DFT results

Calculations on Ti2Li in I4/mmm (keeping the Ti2Ag lattice) with PET-OMAD-S (machine-learned potential) (remark: without LO-TO splitting) yield a highest phonon wavenumber at q = 0 (without LO–TO splitting) of 380 1/cm.

With hybrid DFT (HSE06), we obtain for BaAu2GaGe in I-4m2 ((110) biaxial strain, ε = -0.75%) (remark: without LO-TO splitting) a highest phonon wavenumber at q = 0 (without LO–TO splitting) of 168 1/cm.

With DFT (r2SCAN), we obtain for BaSeWO6 in P3 (remark: without LO-TO splitting) a highest phonon wavenumber at q = 0 (without LO–TO splitting) of 968 1/cm.

Calculations on ordered Al0.5In0.5Pt in Pmm2 with BEEF-vdW (remark: without LO-TO splitting) yield a highest phonon wavenumber at q = 0 (without LO–TO splitting) of 304 1/cm.

Calculations on ordered MgSn0.5Si0.5N2 in I-42m with DFT (r2SCAN) (remark: without LO-TO splitting) yield a highest phonon wavenumber at q = 0 (without LO–TO splitting) of 780 1/cm.

With DFT (PBEsol), we obtain for NiIn2 in Fm-3m (remark: without LO-TO splitting) a highest phonon wavenumber at q = 0 (without LO–TO splitting) of 182 1/cm.

With DFT (r2SCAN), we obtain for MnRh2Al3 in P4/mmm ((110) biaxial strain, ε = +3%) (remark: without LO-TO splitting) a highest phonon wavenumber at q = 0 (without LO–TO splitting) of 375 1/cm.

Calculations on Y3Hg2Ga in P4/mmm with PET-OMat-S (machine-learned potential) (remark: without LO-TO splitting) yield a highest phonon wavenumber at q = 0 (without LO–TO splitting) of 146 1/cm.

Calculations on Ta5V in P-3m1 with SevenNet-0 (machine-learned potential) (remark: without LO-TO splitting) yield a highest phonon wavenumber at q = 0 (without LO–TO splitting) of 126 1/cm.

With hybrid DFT (HSE06), we obtain for Ca3Zn2Ga in P4/mmm ((100)-plane biaxial strain: +1%, cell clamped out of plane) (remark: without LO-TO splitting) a highest phonon wavenumber at q = 0 (without LO–TO splitting) of 178 1/cm.

With PET-OMat-S (machine-learned potential), we obtain for ScNi in Pm-3m (remark: without LO-TO splitting) a highest phonon wavenumber at q = 0 (without LO–TO splitting) of 191 1/cm.

With hybrid DFT (HSE06), we obtain for ordered BeHgS0.5Te1.5 in Pmm2 ((001) biaxial strain, ε = -3%) (remark: without LO-TO splitting) a highest phonon wavenumber at q = 0 (without LO–TO splitting) of 520 1/cm.

With hybrid DFT (HSE06), we obtain for L12 Ag3In (-0.5% uniaxial deformation along [111]) (remark: doubtful: the k-mesh, or the interpolation on it, may be too coarse; without LO-TO splitting) a highest phonon wavenumber at q = 0 (without LO–TO splitting) of 146 1/cm.

Calculations on ZrCuAg in P4/nmm with MACE-MPA-0 (machine-learned potential) (remark: doubtful: it relaxed to a cell whose proportions differ from the given one's by over 8%; without LO-TO splitting) yield a highest phonon wavenumber at q = 0 (without LO–TO splitting) of 181 1/cm.

Calculations on Zr3Se4Te2 in P3m1 with rVV10 (remark: without LO-TO splitting) yield a highest phonon wavenumber at q = 0 (without LO–TO splitting) of 236 1/cm.

Calculations on ordered YNiGe0.5Si0.5 in P-6m2 with DFT (LDA) (remark: without LO-TO splitting) yield a highest phonon wavenumber at q = 0 (without LO–TO splitting) of 332 1/cm.